Computed values

MeOH adsorbed on AlN(0001), with NH2 on three in four of the top Al atoms and NH3 on the rest (molecular adsorption, coverage 1.00 nm⁻²) was studied in RPBE-D3//r2SCAN+rVV10 (remark: not checked against measurements; the slab has an unscreened polarization field), where its adsorption energy (negative if bound) equals -0.40 eV.

Within HSE06-D3//r2SCAN+rVV10, FNO adsorbed on silanol-terminated α-cristobalite SiO₂(101), 4.9 single (non-geminal) silanols per nm² (molecular adsorption, coverage 0.61 nm⁻²) (remark: the same calculation in r2SCAN+rVV10 missed its lab check) is found to have an adsorption energy (negative if bound) of -0.43 eV.

Within RPBE//rev-vdW-DF2, HF adsorbed on Ru(0001) precovered with 11.8 O per nm² (1.02 nm² cell) (remark: the same calculation in rev-vdW-DF2 missed its lab check on clean surfaces) is found to have an adsorption energy (negative if bound) of 0.02 eV and a change in adsorption energy from the clean surface (positive if weaker) of -0.02 eV.

Within ωB97M-V//r2SCAN+rVV10, WF₆ on the clean bixbyite In₂O₃(111) surface (molecular adsorption, coverage 0.56 nm⁻²) (remark: not checked against measurements; at best metastable, as a reacted form is lower in r2SCAN+rVV10) is found to have an adsorption energy (negative if bound) of -2.13 eV.

AsH3 adsorbed on amorphous HfO2 with 6.7 OH per nm² (coverage 0.84 per nm², intact) was studied in ωB97M-V//r2SCAN+rVV10 (remark: not checked against measurements; one small patch, and a learned potential made the glass), where its adsorption energy (negative if bound) equals -0.59 eV.

SiF₃N(CH₃)₂(ads) on the mixed Mo–Si termination of tetragonal MoSi₂(110) was studied in optB88-vdW//rev-vdW-DF2 (remark: the same calculation in rev-vdW-DF2 missed its lab check), where its adsorption energy (negative if bound) equals -0.82 eV and its formation energy (against CH4(g), NH3(g), SiH4(g), HF(g) and H2(g)) equals -3.60 eV.

Within RPA@PBEsol//r2SCAN+rVV10, HfCl₄ on Ge(100)-(2×1) bearing an OH–H pair on every dimer in the same-side (non-alternating) arrangement along the row (molecular adsorption, coverage 0.78 nm⁻²) (remark: not checked against measurements; at best metastable, as a reacted form is lower in r2SCAN+rVV10) is found to have an adsorption energy (negative if bound) of -1.58 eV.

HfCp(NMe2)3 adsorbed on bare Si0.5Ge0.5(100), with buckled dimers (p(2×2)) (coverage 0.82 per nm², intact) was studied in HSE06-D3//r2SCAN+rVV10 (remark: the same calculation in r2SCAN+rVV10 missed its lab check; partly dissociated, with a bond stretched by over 18%; one random arrangement of the alloy; at best metastable, as a reacted form is lower in r2SCAN+rVV10), where its adsorption energy (negative if bound) equals -2.39 eV.

Within r2SCAN+rVV10, acetylacetone (enol) adsorbed on amorphous Al2O3 with 7.2 F per nm² (coverage 0.90 per nm², intact) (remark: not checked against measurements; one small patch, and a learned potential made the glass; the surface is metastable, as it has a lower form) is found to have an adsorption energy (negative if bound) of -1.98 eV.

Within rev-vdW-DF2, RuO₄ adsorbed on the Mo(110)(2×1)-O surface with O in threefold hollows at 1/2 ML (molecular adsorption, coverage 0.89 nm⁻²) (remark: not checked against measurements; partly dissociated, with a bond stretched by over 18%; at best metastable, as a reacted form is lower in r2SCAN+rVV10; a bond of the surface opens) is found to have an adsorption energy (negative if bound) of -5.82 eV.

Within optB88-vdW//rev-vdW-DF2, Si₂H₆ on Si-terminated C54 TiSi₂(111) with 8.8 preadsorbed Si atoms per nm² (surface cell area 1.36 nm²) (remark: the same calculation in rev-vdW-DF2 missed its lab check on clean surfaces) is found to have an adsorption energy (negative if bound) of -0.45 eV.

Within RPBE-D3//r2SCAN+rVV10, SiH3(NMe2) adsorbed on Si(100)-(2×1), with one NH2 and one H on each dimer, and every NH2 on the same side of the row (coverage 0.85 per nm², intact) (remark: not checked against measurements) is found to have an adsorption energy (negative if bound) of -0.36 eV.